Simulation summary

At the r2SCAN level, the polar o-phase of ZrO2 (Pca2₁) (monodomain (001) film at a biaxial strain of +3%, Voigt axes set with 1 on the long axis and 3 on the polarization vector counted from the fluorite structure) (remark: not checked against measurements) shows a C44 of 76 GPa, a C55 of 36 GPa and a C66 of 75 GPa. At the r²SCAN+rVV10 level, polar orthorhombic (Pca21) HfO2 with Gd on 6.25% of the cation sites and F on 3.12% of the anion sites (no applied stress, random alloy modelled by one Hf30Gd2O62F2 SQS, single-domain, axis convention: 1 the longest axis, 3 parallel to P on the fluorite-referenced branch) (remark: not checked against measurements) shows a C44 of 92 GPa, a C55 of 91 GPa and a C66 of 131 GPa. According to r²SCAN+rVV10, the polar Pca2₁ phase of HfO2 with 6.25 cat.% Ce ((111) film, +1% biaxial strain, Hf30Ce2O64 SQS cell, single domain, axis 1 = long axis, axis 3 ∥ P (fluorite reference)) (remark: not checked against measurements) has a C44 of 92 GPa, a C55 of 85 GPa and a C66 of 126 GPa. At the r2SCAN level, the polar o-phase of HfO2 (Pca2₁) (monodomain (011) film at a biaxial strain of -1%, Voigt axes set with 1 on the long axis and 3 on the polarization vector counted from the fluorite structure) (remark: not checked against measurements) shows a C44 of 98 GPa, a C55 of 101 GPa and a C66 of 144 GPa. At the HSE06 level, polar orthorhombic (Pca21) HfO2 with Ba on 3.12% of the cation sites and compensating vacancies on 1.56% of the O sites (stress-free, one quasi-random Hf31BaO63 cell, single domain, axis 1 the long one and 3 along the polarization as counted from fluorite) (remark: not checked against measurements) shows a C44 of 95 GPa, a C55 of 83 GPa and a C66 of 121 GPa. According to r2SCAN, Hf0.5Zr0.5O2 (polar orthorhombic Pca2₁) doped with Gd on 6.25% of the cation sublattice and charge-balanced by vacancies on 1.56% of O sites ((001) film, +2% biaxial strain, Hf15Zr15Gd2O63 SQS cell, single domain, axis 1 = long axis, axis 3 ∥ P (fluorite reference)) (remark: not checked against measurements) has a C44 of 79 GPa, a C55 of 51 GPa and a C66 of 88 GPa. At the r²SCAN+rVV10 level, polar orthorhombic (Pca21) HfO2 with Y on 6.25% of the cation sites and compensating vacancies on 1.56% of the O sites ((111) film at -2% biaxial strain, one quasi-random Hf30Y2O63 cell, single domain, axis 1 the long one and 3 along the polarization as counted from fluorite) (remark: not checked against measurements) shows a C44 of 94 GPa, a C55 of 94 GPa and a C66 of 133 GPa. At the LDA level, polar orthorhombic (Pca21) ZrO2 with Ge on 6.25% of the cation sites ((001) film at +1% biaxial strain, one quasi-random Zr30Ge2O64 cell, single domain, axis 1 the long one and 3 along the polarization as counted from fluorite) (remark: not checked against measurements) shows a C44 of 78 GPa, a C55 of 62 GPa and a C66 of 98 GPa. At the PBEsol level, polar orthorhombic (Pca21) Hf0.5Zr0.5O2 with Sr on 3.12% of the cation sites and compensating vacancies on 1.56% of the O sites ((111) film at +1% biaxial strain, one quasi-random Zr16Hf15SrO63 cell, single domain, axis 1 the long one and 3 along the polarization as counted from fluorite) (remark: not checked against measurements) shows a C44 of 80 GPa, a C55 of 73 GPa and a C66 of 106 GPa. According to PBEsol, ZrO2 (polar orthorhombic Pca2₁) doped with Gd on 12.5% of the cation sublattice and charge-balanced by vacancies on 3.12% of O sites ((001) film, 0% biaxial strain, Zr28Gd4O62 SQS cell, single domain, axis 1 = long axis, axis 3 ∥ P (fluorite reference)) (remark: not checked against measurements; a more distorted form of the stress-free polar phase is lower) has a C44 of 66 GPa, a C55 of 63 GPa and a C66 of 93 GPa. According to PBEsol, the polar Pca2₁ phase of Hf0.5Zr0.5O2 with 6.25 cat.% Ge ((111) film, +1% biaxial strain, Hf15Zr15Ge2O64 SQS cell, single domain, axis 1 = long axis, axis 3 ∥ P (fluorite reference)) (remark: not checked against measurements) has a C44 of 79 GPa, a C55 of 55 GPa and a C66 of 98 GPa. At the r2SCAN level, the polar Pca2₁ phase of Hf0.5Zr0.5O2 with 6.25 cat.% Ti (no applied stress, random alloy modelled by one Hf15Zr15Ti2O64 SQS, single-domain, axis convention: 1 the longest axis, 3 parallel to P on the fluorite-referenced branch) (remark: not checked against measurements) shows a C44 of 87 GPa, a C55 of 74 GPa and a C66 of 121 GPa. At the LDA level, the polar Pca2₁ phase of ZrO2 with 6.25 cat.% Te (no applied stress, random alloy modelled by one Zr30Te2O64 SQS, single-domain, axis convention: 1 the longest axis, 3 parallel to P on the fluorite-referenced branch) (remark: not checked against measurements) shows a C44 of 86 GPa, a C55 of 93 GPa and a C66 of 123 GPa. According to r²SCAN+rVV10, Hf0.5Zr0.5O2 (polar orthorhombic Pca2₁) doped with La on 6.25% of the cation sublattice and charge-balanced by vacancies on 1.56% of O sites ((001) film, +3% biaxial strain, Hf15Zr15La2O63 SQS cell, single domain, axis 1 = long axis, axis 3 ∥ P (fluorite reference)) (remark: not checked against measurements) has a C44 of 75 GPa, a C55 of 37 GPa and a C66 of 74 GPa. According to r2SCAN, polar orthorhombic (Pca21) ZrO2 with Ge on 3.12% of the cation sites and uncompensated vacancies on 3.12% of the O sites (stress-free, one quasi-random Zr31GeO62 cell, single domain, axis 1 the long one and 3 along the polarization as counted from fluorite) (remark: not checked against measurements) has a C44 of 80 GPa, a C55 of 76 GPa and a C66 of 106 GPa. According to PBEsol, polar orthorhombic ZrO2 doped with 6.25% Al (cation-site basis) with both compensating (1.56%) and uncompensated (1.56%) vacancies on the O sites (no applied stress, random alloy modelled by one Zr30Al2O62 SQS, single-domain, axis convention: 1 the longest axis, 3 parallel to P on the fluorite-referenced branch) (remark: not checked against measurements) has a C44 of 66 GPa, a C55 of 53 GPa and a C66 of 98 GPa. At the r2SCAN level, charge-compensated Gd/Ti co-doped polar orthorhombic ZrO2 (Pca2_1) with Gd on 6.25% and Ti on 3.12% of cation sites and vacancies on 1.56% of O sites (no applied stress, random alloy modelled by one Zr29Gd2TiO63 SQS, single-domain, axis convention: 1 the longest axis, 3 parallel to P on the fluorite-referenced branch) (remark: not checked against measurements) shows a C44 of 75 GPa, a C55 of 58 GPa and a C66 of 104 GPa. At the PBEsol level, HfO2 (polar orthorhombic Pca2₁) doped with Ca on 3.12% of the cation sublattice and charge-balanced by vacancies on 1.56% of O sites ((111) film, 0% biaxial strain, Hf31CaO63 SQS cell, single domain, axis 1 = long axis, axis 3 ∥ P (fluorite reference)) (remark: not checked against measurements) shows a C44 of 86 GPa, a C55 of 84 GPa and a C66 of 120 GPa. According to r²SCAN+rVV10, ZrO2 (polar orthorhombic Pca2₁) doped with Be on 3.12% of the cation sublattice and charge-balanced by vacancies on 1.56% of O sites (no applied stress, random alloy modelled by one Zr31BeO63 SQS, single-domain, axis convention: 1 the longest axis, 3 parallel to P on the fluorite-referenced branch) (remark: not checked against measurements) has a C44 of 81 GPa, a C55 of 77 GPa and a C66 of 113 GPa. At the r²SCAN+rVV10 level, the polar Pca2₁ phase of HfO2 with 6.25 cat.% Ti ((001) film, -3% biaxial strain, Hf30Ti2O64 SQS cell, single domain, axis 1 = long axis, axis 3 ∥ P (fluorite reference)) (remark: not checked against measurements) shows a C44 of 102 GPa, a C55 of 115 GPa and a C66 of 169 GPa. At the r2SCAN level, charge-compensated Y/Ga co-doped polar orthorhombic ZrO2 (Pca2_1) with Y on 3.12% and Ga on 3.12% of cation sites and vacancies on 1.56% of O sites (no applied stress, random alloy modelled by one Zr30YGaO63 SQS, single-domain, axis convention: 1 the longest axis, 3 parallel to P on the fluorite-referenced branch) (remark: not checked against measurements) shows a C44 of 74 GPa, a C55 of 68 GPa and a C66 of 105 GPa. According to PBEsol, polar orthorhombic (Pca21) Hf0.5Zr0.5O2 with C on 12.5% of the cation sites (stress-free, one quasi-random Hf14Zr14C4O64 cell, single domain, axis 1 the long one and 3 along the polarization as counted from fluorite) (remark: not checked against measurements) has a C44 of 39 GPa, a C55 of 56 GPa and a C66 of 70 GPa. According to r2SCAN, polar orthorhombic (Pca21) HfO2 with Ce on 3.12% of the cation sites (stress-free, one quasi-random Hf31CeO64 cell, single domain, axis 1 the long one and 3 along the polarization as counted from fluorite) (remark: not checked against measurements) has a C44 of 96 GPa, a C55 of 91 GPa and a C66 of 133 GPa. At the HSE06 level, polar orthorhombic (Pca21) HfO2 with V on 12.5% of the cation sites and compensating vacancies on 3.12% of the cation sites (stress-free, one quasi-random Hf27V4O64 cell, single domain, axis 1 the long one and 3 along the polarization as counted from fluorite) (remark: not checked against measurements) shows a C44 of 74 GPa, a C55 of 41 GPa and a C66 of 77 GPa.